Task: estimate the HSE06+BSE result for HfSiO4 (space group I41/amd) (+1% biaxial strain in the (001) plane).
Answer: lowest bright exciton energy 6.470 eV and refractive index n at 589 nm with electron-hole interaction 2.017

Q: What does rev-vdW-DF2 give for LiO2I (space group Cmcm, #63) (remark: without LO-TO splitting)?
A: The maximum zone-center phonon frequency (no LO-TO splitting) is 634 1/cm.

Q: What does TM give for CrB3 (space group R-3m, #166) (at the lattice parameters of VB3)?
A: The DOS within ~0.2 eV of EF is 0.385 states/eV per atom.

Task: estimate the hybrid DFT (HSE06) result for ordered Mg0.5Cd0.25Zn0.25Se (space group I-42m, #121) (remark: doubtful: it includes the strain energy of another functional's geometry).
Answer: ΔHf -1.11 eV/atom

Task: estimate the DFT (r2SCAN) result for Li2PtAl (space group F-43m, #216).
Answer: DOS within ~0.2 eV of EF 0.327 states/eV per atom, Fermi velocity averaged over the Fermi surface 9.068 10⁵ m/s, Hill shear modulus 40.82 GPa, Hill Young's modulus EH 106.3 GPa, C11 117.3 GPa and C12 75.84 GPa

Q: What does DFT (r2SCAN) give for Pb7S5SeTe (space group R3m, #160) (remark: doubtful)?
A: The hole eff. mass (directional harmonic avg.) is 0.157 mₑ.

Q: What does vdW-DF-cx give for LaOBr (space group P4/nmm, #129)?
A: The hole eff. mass (directional harmonic avg.) is 0.720 mₑ.

Q: What does BEEF-vdW give for CaInF6 (space group Fm-3m, #225) (+3% biaxial (001) strain at constant perpendicular cell length) (remark: doubtful: the average over energy may be far from the value at the Fermi level itself, and can even change the other way)?
A: The DOS within ~0.2 eV of EF is 1.808 states/eV per atom.

Task: estimate the DFT (PBEsol) result for Zr5Ge3 (space group P6_3/mcm, #193) ((0001) biaxial strain, ε = +1%).
Answer: DOS within ~0.4 eV of EF 0.534 states/eV per atom, E_strained − E_unstrained 3.745 meV/atom and half-trace of the in-plane stress tensor (compression negative) 3.213 GPa

Task: estimate the DFT-LDA result for Y6Al2CN (space group P4/mmm, #123) (remark: doubtful: it includes the strain energy of another functional's geometry).
Answer: ΔHf -0.78 eV/atom

Q: What does DFT (r2SCAN) give for Ti3TaCd2C2 (space group P3m1) (on the lattice of Ti3TaIn2C2)?
A: The K0 is 135 GPa.

Q: What does PET-OMat-S (machine-learned potential) give for Sc3IrZn2 (space group I4/mmm, #139) ((001) biaxial strain, ε = +1%)?
A: The E_strained − E_unstrained is 1.525 meV/atom and the half-trace of the in-plane stress tensor (compression negative) is 1.375 GPa.